compound; case; method; remark; result
W substituting for Ta in amorphous Ta4N5; averaged over the different sites; RPBE on r2SCAN geometries; "not checked against measurements; a learned potential made the glass; some hops don't start from their lowest state; sites were chosen for an easy hop of the host's atom"; "E_bind to an adjacent Ta vacancy (> 0 for attraction) -0.18 eV; energy barrier for hopping into an adjacent Ta vacancy 1.13 eV; vacancy-mechanism activation energy referenced to Ta self-diffusion, ΔE_m − E_b with E_b positive for attraction 0.36 eV"
Si substituting for Ta in amorphous Ta4N5; averaged over the different sites; DFT (r2SCAN); "not checked against measurements; a learned potential made the glass; some hops differ from the host atom's; sites were chosen for an easy hop of the host's atom"; "E_bind to an adjacent Ta vacancy (> 0 for attraction) 0.20 eV; vacancy-mechanism activation energy referenced to Ta self-diffusion, ΔE_m − E_b with E_b positive for attraction -0.54 eV"
Mo substituting for Ta in amorphous Ru37Ta37N26; averaged over the different sites; PBEsol on r2SCAN geometries; "not checked against measurements; a learned potential made the glass; some hops differ from the host atom's; only 2 sites gave a value; sites were chosen for an easy hop of the host's atom"; "E_bind to an adjacent Ta vacancy (> 0 for attraction) -0.18 eV; vacancy-mechanism activation energy referenced to Ta self-diffusion, ΔE_m − E_b with E_b positive for attraction 0.15 eV"
Be substituting for Ta in amorphous TaN; averaged over the different sites; RPBE on r2SCAN geometries; "not checked against measurements; a learned potential made the glass; some hops don't start from their lowest state; some hops differ from the host atom's; only 2 sites gave a value; sites were chosen for an easy hop of the host's atom"; "E_bind to an adjacent Ta vacancy (> 0 for attraction) 0.36 eV; vacancy-mechanism activation energy referenced to Ta self-diffusion, ΔE_m − E_b with E_b positive for attraction -1.11 eV"
Ti substituting for Ta in amorphous Cu50Ta50; averaged over the different sites; DFT (r2SCAN); "not checked against measurements; a learned potential made the glass; only 2 sites gave a value; sites were chosen for an easy hop of the host's atom"; "E_bind to an adjacent Ta vacancy (> 0 for attraction) 0.11 eV; energy barrier for hopping into an adjacent Ta vacancy 0.21 eV"
Ti substituting for Ta in amorphous Ta50N32O18; averaged over the different sites; RPBE on r2SCAN geometries; "not checked against measurements; a learned potential made the glass; sites were chosen for an easy hop of the host's atom"; "E_bind to an adjacent Ta vacancy (> 0 for attraction) -0.03 eV; energy barrier for hopping into an adjacent Ta vacancy 1.03 eV; vacancy-mechanism activation energy referenced to Ta self-diffusion, ΔE_m − E_b with E_b positive for attraction -0.38 eV"
Na on Ta's site in amorphous Ta50N32O18; mean over sites; RPBE on r2SCAN geometries; "not checked against measurements; a learned potential made the glass; some hops don't start from their lowest state; sites were chosen for an easy hop of the host's atom"; E_bind to an adjacent Ta vacancy (> 0 for attraction) 0.27 eV
Hf substituting for Ta in amorphous Ru50Ta50; averaged over the different sites; RPBE on r2SCAN geometries; "not checked against measurements; a learned potential made the glass; only 2 sites gave a value; sites were chosen for an easy hop of the host's atom"; "E_bind to an adjacent Ta vacancy (> 0 for attraction) 0.20 eV; energy barrier for hopping into an adjacent Ta vacancy 0.53 eV"
Si on Ta's site in amorphous Ta75Si25; mean over sites; DFT (r2SCAN); "not checked against measurements; a learned potential made the glass; sites were chosen for an easy hop of the host's atom"; "E_bind to an adjacent Ta vacancy (> 0 for attraction) 0.10 eV; energy barrier for hopping into an adjacent Ta vacancy 0.44 eV; vacancy-mechanism activation energy referenced to Ta self-diffusion, ΔE_m − E_b with E_b positive for attraction -0.05 eV"
Cu substituting for Ta in amorphous Ta75Si25; averaged over the different sites; PBEsol on r2SCAN geometries; "not checked against measurements; a learned potential made the glass; sites were chosen for an easy hop of the host's atom"; "E_bind to an adjacent Ta vacancy (> 0 for attraction) 0.05 eV; energy barrier for hopping into an adjacent Ta vacancy 0.49 eV; vacancy-mechanism activation energy referenced to Ta self-diffusion, ΔE_m − E_b with E_b positive for attraction 0.04 eV"
Pd on Ta's site in amorphous TaN; mean over sites; DFT (r2SCAN); "not checked against measurements; a learned potential made the glass; some hops differ from the host atom's; only 2 sites gave a value; sites were chosen for an easy hop of the host's atom"; E_bind to an adjacent Ta vacancy (> 0 for attraction) 0.34 eV
B on Ta's site in amorphous Ta2N; mean over sites; DFT (r2SCAN); "not checked against measurements; a learned potential made the glass; some hops don't start from their lowest state; some hops differ from the host atom's; only 2 sites gave a value; sites were chosen for an easy hop of the host's atom"; "E_bind to an adjacent Ta vacancy (> 0 for attraction) -0.01 eV; vacancy-mechanism activation energy referenced to Ta self-diffusion, ΔE_m − E_b with E_b positive for attraction -0.54 eV"